Simulation summary

Crystal; Space group; Case; Method; Remark; Result
tantalum niobium tungsten silicide (TaNbWSi6); Fmm2; -; MACE-MPA-0 (machine-learned potential); -; formation energy -0.43 eV atom⁻¹
TaWSi4; P4/mmm; (110) surface, 11.4 Å film; SOGGA; -; surface energy γ 2.72 J/m²
Cu-Ir-In compound CuIr3In8; Pm-3m; -; r2SCAN+D3(BJ)-ATM+SOC; -; volume per atom 21.0 A^3/atom
nickel gallium phosphide (Ni2GaP); -; (010) surface slab, about 8 Å thick, orientation given in the ordered crystal's axes, with antimony in place of the outermost phosphorus; GGA-PBEsol; -; DOS within ~0.2 eV of EF 0.436 states/eV per atom
Ir4N5P3; P1; -; GGA-PBEsol; doubtful; hole conductivity effective mass (directional harmonic mean) 0.441 m₀
K2MnH6; Fm-3m; (110) surface, 5.7 Å film; r2SCAN+rVV10; -; maximum site-projected spin moment 2.556 μ_B
Fe6Co2N; -; (101) film, about 8 Å thick (on the ordered crystal's own axes), with Ni for the outermost Co; r²SCAN; -; "DOS within ~0.2 eV of EF 0.566 states/eV per atom; spin polarization around the Fermi energy -51.19 %; maximum site-projected spin moment 2.933 μ_B"
Sr-Pt-Al compound Sr2PtAl; R3m; (11-20) facet, slab thickness = 10.8 Å; HSE; -; DOS within ~0.2 eV of EF 0.679 states/eV per atom
ordered Sn0.5Ge0.5Se0.5Te0.5(11-20); R3m; slab thickness = 8.4 Å; LAK; doubtful: it includes the strain energy of another functional's geometry; surface energy γ 0.15 J/m²
C3Cu2S3; P-1; antimony incorporated on the carbon sublattice (site 1 of 3), 1/12 substitution; PET-OMAD-S (machine-learned potential); -; substitutional energy 2.42 eV
La-Pd-Al compound LaPd5Al2; I4/mmm; (100) facet, slab thickness = 6.2 Å; GGA-PBEsol; -; surface energy γ 1.51 J/m²
Ba2Rh5Ge4; Fmmm; neutral Ba interstitial, 33-atom cell; LDA; -; DOS within ~0.4 eV of EF 0.396 states/eV per atom
zirconium iridium phosphide (ZrIrP); P-62m; -; HSE; doubtful: it includes the strain energy of another functional's geometry; formation energy -1.29 eV atom⁻¹
BCa2FN2; Pnma; -; HSE; -; formation energy -1.93 eV atom⁻¹
Ag-Cu compound Ag7Cu3; P4/mmm; (110) facet, slab thickness = 8.1 Å; HSE; doubtful: it includes the strain energy of another functional's geometry; surface energy γ 0.95 J/m²
Cd6MgSe3Te4; R3m; neutral tellurium-site vacancy (site 1 of 4), 42-atom cell, μi = μi(pure element); BEEF-vdW; doubtful: it includes the strain energy of another functional's geometry; formation energy E_f 1.77 eV
Mn-Ru-Co-Ga compound MnRuCoGa; F-43m; -; GGA-PBEsol; -; bulk modulus 231 GPa
ordered Hf0.6Zr0.4Se2; C2/m; nanosheet, 1 layer thick; rVV10; -; conduction band minimum below the vacuum level 5.16 eV
palladium sulfide (Pd3S); Cmcm; cadmium incorporated on the palladium sublattice (10-fold site), 1/24 substitution; vdW-DF-cx; doubtful: it includes the strain energy of another functional's geometry; substitutional energy 0.29 eV
Ir2Sn3; C2/c; (010) surface, 12.0 Å film; r2SCAN+rVV10; -; calculated E_gap 0.00 eV
K4BeP2; R-3m; -; r2SCAN50; -; "calculated maximum gap around the Fermi energy 3.882 eV; calculated energy separation between the highest filled and lowest empty states 3.882 eV"
Rh-Co compound Rh2Co; -; (0001) surface slab, ~13 Å thick ({111} of the parent cubic lattice); LDA; -; "DOS within ~0.2 eV of EF 1.611 states/eV per atom; spin polarization around the Fermi energy -14.63 %; maximum site-projected spin moment 1.579 μ_B"
W-Mo-Cr compound WMoCr; P3m1; (11-20) facet, slab thickness = 8.6 Å; HSEsol+SOC; doubtful: it includes the strain energy of another functional's geometry; surface energy γ 3.81 J/m²
calcium titanium tungsten oxide (CaTi2WO8); C2/m; (100) facet, slab thickness = 3.5 Å; MGGAC; -; conduction band minimum below the vacuum level 4.37 eV